Computed values

Crystal; Space group; System; observed; Method; Remark; Result
TiNb6C2N5; Imm2; -; -; PBEsol; -; density of electronic states g(E) within roughly 0.4 eV on either side of the Fermi level 0.435 states/eV per atom
CrRhPd6; P4/mmm; biaxially strained by -3% in the (110) plane, cell otherwise fixed; -; PBEsol; -; "density of electronic states g(E) within roughly 0.4 eV on either side of the Fermi level 1.357 states/eV per atom; maximum local spin moment 2.519 μ_B; strain-induced change in total energy 38.40 meV/atom; mean in-plane stress σ∥ (positive = tensile) -15.80 GPa"
Ti8Al4CN3; P-3m1; -2% [1-100] uniaxial strain; -; PBEsol; -; "density of electronic states g(E) within roughly 0.4 eV on either side of the Fermi level 0.429 states/eV per atom; strain-induced change in total energy 4.799 meV/atom; uniaxial stress (tension positive) -6.082 GPa"
Mg4Hg2STe5; P3m1; at a pressure of 1 GPa; -; PBEsol; -; density of electronic states g(E) within roughly 0.4 eV on either side of the Fermi level 0.303 states/eV per atom
Ta3Cr7FeAl; P3m1; -; -; SOGGA; -; density of electronic states g(E) within roughly 0.4 eV on either side of the Fermi level 0.898 states/eV per atom
Mn13CoIr2; P4/mmm; -; -; HSE03; doubtful: it relaxed to a cell whose proportions differ from the given one's by over 8%; "density of electronic states g(E) within roughly 0.4 eV on either side of the Fermi level 0.462 states/eV per atom; spin polarisation of the electronic states near the Fermi level -43.82 %; maximum local spin moment 4.296 μ_B"
CuInSn; P42/mmc; -; -; PBEsol; -; density of electronic states g(E) within roughly 0.4 eV on either side of the Fermi level 0.334 states/eV per atom
Sc3Pd2Cu; P-3m1; fixed Sc3Au2Cu cell; -; HISS; -; density of electronic states g(E) within roughly 0.4 eV on either side of the Fermi level 0.528 states/eV per atom
LaPdPtGe2; C2; -; -; PBEsol; -; density of electronic states g(E) within roughly 0.4 eV on either side of the Fermi level 0.617 states/eV per atom
ScHfCoZn; P4mm; ↑↓↑↓ spin stacking of (001) planes; -; PBEsol; -; "density of electronic states g(E) within roughly 0.4 eV on either side of the Fermi level 0.771 states/eV per atom; energy difference ΔE relative to the calculation started from ferromagnetic (FM) order 1.71 meV per Co atom"
Sc6TeO4; C2/m; -; -; r2SCAN+rVV10; -; density of electronic states g(E) within roughly 0.4 eV on either side of the Fermi level 0.381 states/eV per atom
MnPd; P4/mmm; -; MnPd (CuAuI type, P4/mmm): ordered moment 4.4 μB (for Mn, 298 K, neutron diffraction); LDA; -; "density of electronic states g(E) within roughly 0.4 eV on either side of the Fermi level 0.574 states/eV per atom; maximum local spin moment 3.682 μ_B"